formula; system; functional; remark; result
Ru(EtCp)2 adsorbed on bare TiN(100); coverage 0.86 per nm², intact; r2SCAN+rVV10; -; "shortest C-Ti bond length between adsorbate and surface 2.78 Å; largest change in Ru–C bond distance upon adsorption 0.021 Å"
CHCHC adsorbed at the Al-terminated γ-TiAl(110) surface; -; rev-vdW-DF2; -; "minimum adsorbate–surface C–Ti distance 2.07 Å; minimum adsorbate–surface C–Al distance 2.06 Å; d_max(C-C) within the adsorbate 1.47 Å; r_max(C–H), adsorbate-internal bonds 1.11 Å"
chd adsorbed on Si-terminated TiSi(210) (axes b < c < a); chd: 1,3-cyclohexadiene; rev-vdW-DF2; -; "minimum adsorbate–surface C–Ti distance 2.33 Å; minimum adsorbate–surface C–Si distance 1.96 Å; d_max(C-C) within the adsorbate 1.53 Å"
MgCp2 adsorbed on bare C54-TiSi2(001); coverage 0.64 per nm², intact; rev-vdW-DF2; "partly dissociated, with a bond stretched by over 18%; the thin slab distorts; the surface is metastable, as it has a lower form"; shortest C-Ti bond length between adsorbate and surface 2.40 Å
MgCp2 adsorbed on bare anatase TiO2(101); coverage 0.86 per nm², intact; r2SCAN+rVV10; partly dissociated, with a bond stretched by over 18%; "shortest C-Ti bond length between adsorbate and surface 2.38 Å; shortest Mg-O bond length between adsorbate and surface 1.98 Å; largest change in Mg–C bond distance upon adsorption 0.999 Å; largest Δd(C-C) on adsorption -0.030 Å"